Calculated properties

NaAlSi in P4/nmm, neutral Al-on-Si antisite, 24-atom cell by r²SCAN (remark: doubtful) => N(E) within ~0.4 eV of E$_{F}$ 0.143 states/eV per atom
triclinic Zn$_{3}$RhCa$_{3}$ in P$\bar{1}$ by HISS => N(E) within ~0.4 eV of E$_{F}$ 0.469 states/eV per atom
tetragonal RhLa$_{4}$ in I4$_{1}$/amd by MVS => N(E) within ~0.4 eV of E$_{F}$ 1.153 states/eV per atom
tetragonal Ni$_{6}$Pd in I4/mmm, Au$_{\mathrm{Ni}}$ center (site 2 of 3), 1/30 substitution by r²SCAN => N(E) within ~0.4 eV of E$_{F}$ 1.187 states/eV per atom, spin polarization P close to the Fermi level -73.66 %, total magnetization of the cell 23.37 μ_B, highest spin magnetic moment among all atomic sites 0.852 μ_B
monoclinic Mo$_{3}$NbS$_{7}$Se in Cm, neutral V$_{\mathrm{Mo}}$ center (next to 5 S and 1 Se), 24-atom simulation cell by BEEF-vdW (remark: doubtful: the cell, or its vacuum, may be too small for this result) => N(E) within ~0.4 eV of E$_{F}$ 0.443 states/eV per atom
tetragonal Pd$_{6}$FeHf in P4/mmm, neutral Pd$_{\mathrm{Hf}}$ center, 32-atom simulation cell by TM => N(E) within ~0.4 eV of E$_{F}$ 0.777 states/eV per atom, spin polarization P close to the Fermi level -18.19 %, total magnetization of the cell 16.81 μ_B, highest spin magnetic moment among all atomic sites 3.349 μ_B
trigonal Ta$_{3}$Ti$_{3}$C$_{4}$Si$_{2}$ in P$\bar{3}$m1, neutral Ti$_{\mathrm{Ta}}$ center (3-fold site), 48-atom simulation cell by r²SCAN => N(E) within ~0.4 eV of E$_{F}$ 0.316 states/eV per atom
TiAl3-type Pd3In in I4/mmm, Zr substituting for In, 1 in 8 by MVS => N(E) within ~0.4 eV of E$_{F}$ 0.398 states/eV per atom
cubic RhRuNbSc in F$\bar{4}$3m, neutral Ru$_{\mathrm{Sc}}$ center, 32-atom simulation cell by HSE => N(E) within ~0.4 eV of E$_{F}$ 0.492 states/eV per atom
NbIr2 in I41/amd by GGA-PBEsol => N(E) within ~0.4 eV of E$_{F}$ 0.611 states/eV per atom
tetragonal AgMo$_{7}$ in P4/mmm, neutral B$_{\mathrm{i}}$ center, 32-atom simulation cell by HSE => N(E) within ~0.4 eV of E$_{F}$ 0.599 states/eV per atom
Ga8TaTe7 in C2/m, close pair by DFT-LDA => N(E) within ~0.4 eV of E$_{F}$ 0.250 states/eV per atom
MgPdGa in Pnma by HSEsol => N(E) within ~0.4 eV of E$_{F}$ 0.260 states/eV per atom
gamma-Nb$_{5}$Si$_{3}$, As$_{\mathrm{Nb}}$ center (8-fold site), 1/20 substitution by r²SCAN => N(E) within ~0.4 eV of E$_{F}$ 0.656 states/eV per atom
tetragonal Mo$_{5}$V$_{3}$ in P4/mmm, W$_{\mathrm{V}}$ center (site 1 of 2), 1/12 substitution by GGA-PBEsol => N(E) within ~0.4 eV of E$_{F}$ 0.586 states/eV per atom
trigonal TaHf$_{3}$Se$_{8}$ in P$\bar{3}$m1 by MN15-L => N(E) within ~0.4 eV of E$_{F}$ 0.234 states/eV per atom
tetragonal Ta$_{2}$Sr$_{3}$O$_{7}$ in I4/mmm, neutral V$_{\mathrm{O}}$ center (site 3 of 3), 24-atom simulation cell by HSE => N(E) within ~0.4 eV of E$_{F}$ 0.234 states/eV per atom
trigonal Ag$_{3}$Au$_{2}$Mg$_{4}$ in P$\bar{3}$m1, Pd$_{\mathrm{Ag}}$ center (14-fold site), 1/12 substitution by HSE => N(E) within ~0.4 eV of E$_{F}$ 0.250 states/eV per atom
Mn2Fe3Co in P3m1, Ni substituting for Co, 1 in 6 by r²SCAN (remark: doubtful: the cells may be in different spin or electronic states, so their differences needn't come from the stated change) => N(E) within ~0.4 eV of E$_{F}$ 0.765 states/eV per atom, spin polarization P close to the Fermi level 60.32 %, total magnetization of the cell 67.53 μ_B, highest spin magnetic moment among all atomic sites 2.870 μ_B
tetragonal Ni$_{4}$Ca$_{3}$Si$_{4}$N$_{3}$ in I4/mmm by rVV10 => N(E) within ~0.4 eV of E$_{F}$ 0.276 states/eV per atom
tetragonal ZnIr$_{4}$La$_{2}$Ge$_{3}$ in P$\bar{4}$m2, neutral V$_{\mathrm{La}}$ center, 30-atom simulation cell by r2SCAN+SOC => N(E) within ~0.4 eV of E$_{F}$ 0.479 states/eV per atom
tetragonal ScCaSe$_{2}$ in P4/nmm, neutral V$_{\mathrm{Se}}$ center (next to 5 Ca and 1 Sc), 32-atom simulation cell by WC => N(E) within ~0.4 eV of E$_{F}$ 0.429 states/eV per atom
tetragonal MnScAsO in P4/nmm, Cd$_{\mathrm{Sc}}$ center, 1/8 substitution by HSE => N(E) within ~0.4 eV of E$_{F}$ 0.253 states/eV per atom, spin polarization P close to the Fermi level 29.71 %, total magnetization of the cell 28.98 μ_B, highest spin magnetic moment among all atomic sites 3.630 μ_B
tetragonal Al$_{2}$Cu$_{2}$Co$_{2}$TiHf in P$\bar{4}$m2, neutral Al$_{\mathrm{Cu}}$ center, 32-atom simulation cell by r²SCAN => N(E) within ~0.4 eV of E$_{F}$ 0.635 states/eV per atom